First-principles data

At the r²SCAN level, a (100)-oriented surface of Heusler Co2MnSb (#225) (terminated by half a layer of MnSb over 2 Co) shows a μ_loc (topmost Mn atoms) of 3.96 Bohr magnetons and a μ_loc (topmost Co atoms) of 1.53 Bohr magnetons.
According to r²SCAN, the (001) surface of Ca3CrN3 (Cmcm) (ending in Ca3CrN3 over Ca3CrN3) has a μ_loc (topmost Cr atoms) of 0.05 Bohr magnetons.
According to r²SCAN, a (110)-oriented surface of AlCo2Ga (#225) (terminated by AlCo2Ga over AlCo2Ga) has a μ_loc (topmost Co atoms) of 1.38 Bohr magnetons.
At the r²SCAN level, the (100) surface of ScTiFe4 (F-43m) (ending in half a plane of Sc over 2 Fe) shows a μ_loc (topmost Sc atoms) of 0.57 Bohr magnetons, a μ_loc (topmost Fe atoms) of 2.89 Bohr magnetons and a μ_loc (topmost Ti atoms) of 1.43 Bohr magnetons.
At the r²SCAN+U level, the (110) surface of NiMnO2F2 (P2/c) (ending in F over O) shows a μ_loc (topmost Ni atoms) of 1.69 Bohr magnetons and a μ_loc (topmost Mn atoms) of 2.45 Bohr magnetons.
According to r²SCAN, a (110)-oriented surface of Mn3Pd5 (#65) (terminated by half a layer of MnPd over Pd) has a μ_loc (topmost Mn atoms) of 4.26 Bohr magnetons.
At the r²SCAN+U level, a (010)-oriented surface of Au2F8Ni (#14) (terminated by F over AuF2 (out of AuF3), F (out of AuF3) and Ni) shows a μ_loc (topmost Ni atoms) of 1.72 Bohr magnetons.
At the r²SCAN level, a (101)-oriented surface of Ba2N2Rh (#139) (terminated by Ba over N) shows a μ_loc (topmost Rh atoms) of 0.33 Bohr magnetons.
At the r²SCAN+rVV10 level, a (001)-oriented surface of CrCuP2S6 (#14) (terminated by 6 S over Cu) shows a μ_loc (topmost Cr atoms) of 2.77 Bohr magnetons.
According to r²SCAN, the (100) surface of CoCr2Se4 (C2/m) (ending in Cr over Se) has a μ_loc (topmost Cr atoms) of 2.82 Bohr magnetons and a μ_loc (topmost Co atoms) of 2.28 Bohr magnetons.
According to r²SCAN+U+rVV10, the (22-1) surface of Fe3(PO4)2·8H2O (C2/m) (ending in 2 H (out of FePOH2) over H, O2H (out of O3H2), O (out of OH), H (out of OH), OH (out of O3H2), FePO (out of FePOH2) and OH2) has a μ_loc (topmost Fe atoms) of 3.40 Bohr magnetons.
At the r²SCAN level, a (310)-oriented surface of IrO6RhSr2 (#12) (terminated by Sr over O) shows a μ_loc (topmost Ir atoms) of 0.54 Bohr magnetons and a μ_loc (topmost Rh atoms) of 0.42 Bohr magnetons.
At the r²SCAN+U level, a (111)-oriented surface of CrF8Sc2 (#12) (terminated by F over F and F) shows a μ_loc (topmost Cr atoms) of 3.04 Bohr magnetons.
At the r²SCAN level, a (110)-oriented surface of tetragonal BFe3 (#82) (terminated by Fe over Fe and FeB) shows a μ_loc (topmost Fe atoms) of 2.80 Bohr magnetons.
At the r²SCAN level, a (20-1)-oriented surface of monoclinic Gd2O3 (terminated by O over O and 2 Gd) shows a μ_loc (topmost Gd atoms) of 6.83 Bohr magnetons.
At the r²SCAN level, a (001)-oriented surface of CuO6Ta2 (#136) (terminated by half a layer of CuO2 over TaO2) shows a μ_loc (topmost Cu atoms) of 0.54 Bohr magnetons.